{"formula": "surface-hydroxylated m-ZrO2(-111) (4.5 OH_br/nm²)", "case": "C atom (in C6H6N; bonded to H and 2 C; one of 4 alike) of the adsorbed product of the step OH* + aniline → NHPh* + H2O, surface coverage 0.75 nm⁻²", "xc": "PBEsol ΔSCF on r²SCAN+rVV10 geometries", "remark": "not checked against measurements; the product may have lower forms", "core-level C 1s binding-energy shift (relative to C bonded to H and 2 C in gaseous aniline, C-C 1.39 to 1.40 Å) [eV]": -1.09}
{"formula": "a-SiO2 carrying 2.1 trimethylsilyloxy groups and 2.1 OH per square nanometre", "case": "C atom (in C6H10; bonded to 3 H and C; one of 2 alike) of reacted 3-hexyne (turned into C7H13 (with CH3 from the slab, on Si)), surface coverage 0.69 nm⁻²", "xc": "PBEsol ΔSCF on r²SCAN+rVV10 geometries", "remark": "not checked against measurements; one small patch, and a learned potential made the glass; the surface is metastable, as it has a lower form; other products may be lower", "core-level C 1s binding-energy shift (relative to C bonded to 3 H and C in gaseous hexyne) [eV]": -1.10}
{"formula": "adsorbate-free Ge(100) with buckled Ge-Ge dimers in a p(2×2) arrangement", "case": "C atom (bonded to 3 F and C) of intact adsorbed CF3COOH, surface coverage 0.78 nm⁻²", "xc": "HSE06 ΔSCF on r²SCAN+rVV10 geometries", "remark": "not checked against measurements; less sure, as electrons probably drifted into a level that the hole pulls down", "core-level C 1s binding-energy shift (relative to C bonded to 3 F and C in gaseous CF3COOH) [eV]": -2.98}
{"formula": "hydroxylated α-Al2O3(0001) slab carrying 15.3 bridging OH groups per square nanometer of surface", "case": "C atom (bonded to 3 H and C; one of 4 alike) of intact adsorbed Ti(OEt)4, surface coverage 0.73 nm⁻²", "xc": "r²SCAN ΔSCF on r²SCAN+rVV10 geometries", "remark": "not checked against measurements", "core-level C 1s binding-energy shift (relative to C bonded to 3 H and C in gaseous Ti(OEt)4) [eV]": -0.76, "initial-state part of the C 1s shift (relative to C bonded to 3 H and C in gaseous Ti(OEt)4) [eV]": 0.01, "final-state (screening) part of the C 1s shift (relative to C bonded to 3 H and C in gaseous Ti(OEt)4) [eV]": -0.77}
{"formula": "amorphous InGaZnO4 with 6.9 OH per nm²", "case": "C atom (in C12H29N3Ta; bonded to N and 3 C) of the adsorbed product of the step O-H* + Ta(NtBu)(NEt2)3 → O-Ta(NtBu)(NEt2)2* + HNEt2, coverage 0.86 per nm²", "xc": "r²SCAN ΔSCF on r²SCAN+rVV10 geometries", "remark": "not checked against measurements; one small patch, and a learned potential made the glass; the surface is metastable, as it has a lower form; the product may have lower forms", "core-level C 1s binding-energy shift (relative to C bonded to N and 3 C in gaseous Ta(NtBu)(NEt2)3) [eV]": -0.50, "initial-state part of the C 1s shift (relative to C bonded to N and 3 C in gaseous Ta(NtBu)(NEt2)3) [eV]": 0.22, "final-state (screening) part of the C 1s shift (relative to C bonded to N and 3 C in gaseous Ta(NtBu)(NEt2)3) [eV]": -0.72}
{"formula": "C", "sg": "Fd-3m", "case": "Mg on C's site next to S on C's site, charge -2, atom: C with 2 C at 1.42 Å, 1 Mg at 1.81 Å and 1 S at 1.83 Å, 1.8 Å from the defect", "xc": "PBEsol ΔSCF on r²SCAN geometries", "remark": "such values missed their lab check; one k-point can split like atoms by about 0.3 eV", "core-level C 1s binding-energy shift (relative to the perfect crystal) [eV]": -6.00}
{"formula": "amorphous Si3N4 with NH2 and NH surface densities of 4.3 and 4.3 nm⁻², respectively", "case": "C atom (in a molecule with no bond to the surface; bonded to H and 2 C; one of 5 alike) of intact adsorbed aniline, surface coverage 0.86 nm⁻²", "xc": "PBEsol ΔSCF on r²SCAN+rVV10 geometries", "remark": "not checked against measurements; one small patch, and a learned potential made the glass; the surface is metastable, as it has a lower form", "core-level C 1s binding-energy shift (relative to C bonded to H and 2 C in gaseous aniline, a mean over 5 such atoms) [eV]": -1.35}
{"formula": "clean Cu(111)", "case": "C atom (bonded to 2 C, and to 3 Cu of the surface; one of 2 alike) of intact adsorbed 3-hexyne, surface coverage 0.67 nm⁻²", "xc": "PBEsol ΔSCF on r²SCAN+rVV10 geometries", "remark": "not checked against measurements", "core-level C 1s binding-energy shift (relative to C bonded to 2 C in gaseous hexyne, after adding the adsorbate-free surface's work function) [eV]": -1.08}